| Formula | Symmetry | Case | Functional | Remark | Result |
|---|---|---|---|---|---|
| LaAgOSe | P4/nmm, tetragonal | (100)-oriented surface, 6.1 Å thick film | DFT (PBEsol) | - | CBM depth below vacuum 2.9 eV |
| Ba$_5$Bi$_2$O$_2$ | C2/m, monoclinic | - | PBEsol+D3 | - | theoretical minimum direct band gap 0.934 eV |
| BaMo$_2$F$_8$ | Immm, orthorhombic | (010)-oriented surface, 4.2 Å thick film | DFT (PBEsol) | not the ground state | maximum site-projected spin moment 1.875 μB |
| In$_2$AlNP$_2$ | Imm2, orthorhombic | - | hybrid DFT (HSE06) | - | theoretical minimum direct band gap 0.710 eV |
| Sr$_4$Ni$_8$GaSiGe$_2$ | Pm, monoclinic | - | DFT (PBEsol) | - | density of states N(E) averaged over approximately E$_F$ ± 0.4 eV 0.473 states/eV per atom; energy relative to the composition-weighted average of Sr$_2$Ni$_4$GaGe and Sr$_2$Ni$_4$SiGe in their P21/m forms -0.539 meV per atom |
| RhPd$_4$ | R$\bar{3}$m, rhombohedral | (10$\bar{1}$1)-oriented surface, 4.7 Å thick film | DFT (PBEsol) | - | surface energy 2.1 J/m2 |
| TaIr5 | Cmmm | (100) surface, 7.7 Å film | BLYP | - | density of states N(E) averaged over approximately E$_F$ ± 0.2 eV 1.103 states/eV per atom |
| Mn$_2$As | F$\bar{4}$3m, cubic | (110)-oriented surface, 3.9 Å thick film | hybrid DFT (HSE06) | - | density of states N(E) averaged over approximately E$_F$ ± 0.2 eV 0.285 states/eV per atom; spin polarization around the Fermi energy -44.57 %; maximum site-projected spin moment 4.042 μB |
| Mg$_2$VBr$_6$ | C2/m, monoclinic | - | rev-vdW-DF2 | - | total magnetic moment per atom 0.3 μ_B/atom |
| YbNi$_2$P$_2$ | Fmmm, orthorhombic | - | MACE-MPA-0 (machine-learned potential) | - | bulk modulus K 130 GPa |
| K$_2$SnBr$_4$ | C2/m, monoclinic | (100)-oriented surface, 18.6 Å thick film | GW (G0W0@r²SCAN) | - | theoretical minimum direct band gap 4.465 eV |
| Hf$_8$Si | I4/mmm, tetragonal | (100)-oriented surface, 18.6 Å thick film | PET-OMat-S (machine-learned potential) | - | surface energy 1.8 J/m2 |
| Pt$_3$Sn | P6$_3$/mmc, hexagonal | - | DFT-LDA | - | density of states N(E) averaged over approximately E$_F$ ± 0.2 eV 0.597 states/eV per atom |
| Mg2ScCu | I4/mmm | (100) surface, 11.1 Å film | WC | doubtful: it includes the strain energy of another functional's geometry | surface energy 1.1 J/m2 |
| InAl$_3$P$_4$ | R3m, rhombohedral | Cd on the In site (Cd$_{In}$), 1-in-4 replacement | DFT (r2SCAN) | doubtful: the moment doesn't fit the electron count, so bands are partly filled on this k-mesh | total spin magnetic moment of the cell 0.556 μB; maximum site-projected spin moment 0.100 μB |
| TlBr$_2$I | P6$_3$/mmc, hexagonal | Cl on the I site (Cl$_{I}$), 1-in-8 replacement | DFT (PBEsol) | - | substitution energy 0.4 eV |
| Ti$_2$Al$_3$ | P4/m, tetragonal | (110)-oriented surface, 8.9 Å thick film | DFT (PBEsol) | - | workfunction 3.8 eV |
| BaSrS2O8 | P-3m1 | V substituting for S, 1 in 6 | hybrid DFT (HSE06) | - | theoretical largest energy gap near the Fermi level 4.482 eV; theoretical energy separation between the highest filled and lowest empty states 1.485 eV; total spin magnetic moment of the cell 1 μB; maximum site-projected spin moment 0.352 μB |
| Ti5V2C3 | R-3m | B substituting for C (site 1 of 2), 1 in 12 | BEEF-vdW | doubtful: the cells may differ in a second way, such as a distortion that only some of them made, so their differences needn't come from the stated change | density of states N(E) averaged over approximately E$_F$ ± 0.4 eV 0.859 states/eV per atom |
| Sn2S3Te | P1 | As substituting for Te (site 1 of 2), 1 in 4 | HSE06+D3(BJ) | - | density of states N(E) averaged over approximately E$_F$ ± 0.4 eV 0.085 states/eV per atom |
| Hf$_2$TiSnS$_8$ | C2/m, monoclinic | - | rVV10 | - | hole effective mass (harmonic mean over directions) 0.653 m₀; G$_{Hill}$ 21.81 GPa; E$_{Hill}$ 54.89 GPa; ν (Hill average) 0.258 |
| CsPH | P1, triclinic | Rb on the Cs site (Rb$_{Cs}$) (10-fold site), 1-in-12 replacement | hybrid DFT (HSE06) | - | theoretical largest energy gap near the Fermi level 2.705 eV; theoretical energy separation between the highest filled and lowest empty states 2.705 eV |
| Sr2Ca2Bi2S | Fmmm | - | hybrid DFT (HSE06) | - | theoretical band gap 1.2 eV |
| TiV$_{13}$Co$_2$ | Cm, monoclinic | pair in the close arrangement | DFT (PBEsol) | - | density of states N(E) averaged over approximately E$_F$ ± 0.4 eV 1.329 states/eV per atom |
| Ta$_3$VS$_{10}$ | Pm, monoclinic | - | r²SCAN+D3(BJ) | - | electron effective mass 1.48 m₀ |
| Ta2Ru | I4/mmm | (001) surface, 4.8 Å film | HISS+SOC | - | density of states N(E) averaged over approximately E$_F$ ± 0.2 eV 0.958 states/eV per atom |
| Mg$_2$Ge$_2$SbAs$_3$ | C2, monoclinic | - | hybrid DFT (HSE06) | - | V/N 26 Å³/atom |
| CuSn$_4$ | P4/nbm, tetragonal | - | DFT (r2SCAN) | - | a-axis lattice constant 6.324 Å; unit-cell parameter c 6.042 Å; D$_{calc}$ 7.400 g/cm3; average nearest-neighbour interatomic distance 2.786 Å; shortest nearest-neighbor distance 2.786 Å |
| BaIrO$_5$ | P$\bar{1}$, triclinic | - | DFT (PBEsol) | - | bulk modulus K 59 GPa |
| Ag$_2$HgGeSe$_2$Te$_2$ | C2, monoclinic | Cu on the Hg site (Cu$_{Hg}$), 1-in-4 replacement | hybrid DFT (HSE06) | - | substitution energy 0.6 eV |
| CaAu2Zn5 | Immm | - | r²SCAN+SOC | doubtful: it includes the strain energy of another functional's geometry | formation energy -0.3 eV atom⁻¹ |
| Zr$_3$GaO | Cmcm, orthorhombic | - | DFT (r2SCAN) | - | V/N 17 Å³/atom |